a (001)-oriented Al2ZnAu8 surface (No. 2) (thickness t = 6.6 Å) was studied in SOGGA, where its work function equals 4.77 eV. The (110) surface of Ti2CoZn (P4/mmm) (4.2 Å film) was studied in PBEsol, where its work function equals 4.21 eV.